Computed values

We ran transition-state theory on rev-vdW-DF2//r2SCAN+rVV10 on H2 adsorbed on methylated amorphous SiO2 (a model of SiOCH), with 2.8 Si-CH3 and 1.4 OH per nm², carrying the product of Ru(chd)(CO)3 → Ru(chd)(CO)2* + CO (in-plane cell area 1.45 nm²) (remark: not checked against measurements; one patch of a glass that a learned potential made; the slab may have a lower form) and found that its base-10 logarithm of the rate constant for desorption of the intact molecule in s⁻¹ at 150 °C is 12.2, its base-10 logarithm of the rate constant for desorption of the intact molecule in s⁻¹ at 250 °C is 12.2, its base-10 logarithm of the rate constant for desorption of the intact molecule in s⁻¹ at 350 °C is 12.2 and its base-10 logarithm of the rate constant for desorption of the intact molecule in s⁻¹ at 450 °C is 12.2.